Calculated properties

| crystal | symmetry | functional | result |
|---|---|---|---|
| Zr<sub>4</sub>InAsN<sub>2</sub> | P-6m2 | r2SCAN | Re(ε) at 633 nm 1.1; ε<sub>2</sub> at 633 nm 21 |
| strontium rhodium platinum arsenide Sr<sub>2</sub>RhPt<sub>3</sub>As<sub>4</sub> | P-4m2 | r2SCAN | volume-normalized absorption cross section of a small nanosphere in water (400–700 nm) 24 μm²/μm³; volume-normalized absorption cross section of a small nanosphere in water (700–1350 nm) 6.5 μm²/μm³ |
| Cr3Ni12Al | P4/mmm | r2SCAN | fractional change in magnetic moment per fractional change in volume 2.10; incompressibility K 195 GPa |
| intermetallic YMgInSn | Pmmm | r2SCAN | reflectivity at 450 nm 63 %; reflectivity at 550 nm 63 %; reflectivity at 633 nm 65 %; reflectivity at 650 nm 66 % |
| LaCrO4 | I41/amd | r²SCAN+U | Cr–O nearest-neighbor distance 1.70 Å; La–O nearest-neighbor distance 2.48 Å |
| C13H11NNiO6 | P-1 | r²SCAN+rVV10 | electron band mass 13.00 mₑ |
| Tl<sub>5</sub>AtCl<sub>4</sub> | C2/m | r²SCAN with spin–orbit coupling | valence-band spin-splitting energy 0.00 meV; VB spin-splitting coefficient α 0.00 eV Å; conduction-band spin splitting 0.00 meV; spin-splitting strength α in the conduction band 0.00 eV Å |
| intermetallic NdCoAl<sub>4</sub> | Pmma | r2SCAN | Nd 5d orbital occupancy per atom 2.4; centre of gravity of the occupied Nd 5d states with respect to the Fermi energy -2.67 eV; Co 3d orbital occupancy per atom 8.1; centre of gravity of the occupied Co 3d states with respect to the Fermi energy -2.19 eV; Al 3p orbital occupancy per atom 2.1; centre of gravity of the occupied Al 3p states with respect to the Fermi energy -3.71 eV |